DFT results

a freestanding (010)-oriented monoclinic HfO2 (P21/c) thin film with a thickness of 5 cation layers (pristine surface) was studied in one-shot HSE06 on r2SCAN+rVV10 orbitals and geometries (remark: this method missed its lab check; the k-mesh can miss a band edge), where its ionisation energy (from the bulk band edge, mean of both faces) equals 8.97 eV. Within r2SCAN + Landauer transport, the Ru-decorated Σ13 [001](510) symmetrical tilt boundary in fcc copper (Cu-site substitution, solute areal density 1.02 nm⁻²) (remark: this method missed its lab check on pure metals' clean boundaries; what a magnetic solute adds depends strongly on the functional; the functionals differ on the solute's moment; may not be converged) is found to have a specific resistance of one spin channel alone (spin up) of 0.312 fΩ m² and a specific resistance of one spin channel alone (spin down) of 0.535 fΩ m². Within HSE06 on r2SCAN geometries, an H atom (of a hydroxyl; nearest O at 0.972 and 2.20 Å; its O has Ga at 1.87 Å (which has 4 O), Ga at 2.19 Å (5 O)) at interstitial H (charge +1; as a hydroxyl; nearest metals Ga at 2.3 Å, Ga at 2.8 Å, Ga at 2.9 Å, Zn at 2.9 Å and Ga at 3.1 Å) in non-crystalline Ga-Zn oxide of metal composition Ga:Zn = 5:1 (remark: such values missed their lab check, which had only other elements; a learned potential made the glass) is found to have a quadrupole coupling C_Q of ²H of 0.281 MHz and a field-gradient asymmetry η of 0.06. Within DFT-r2SCAN, In on Ga's site next to Si on Ga's site in wurtzite GaN (P63mc) (charge +1, C1 symmetry, local vibrational mode: the highest of 7, mainly a stretch of N-Si) is found to have an isotope shift of the harmonic wavenumber (³⁰Si in place of ²⁸Si at the defect's Si) of -5.2 cm-1 and an isotope shift of the harmonic wavenumber (¹⁵N in place of ¹⁴N at an N 1.76 Å from the defect's Si) of -17.1 cm-1.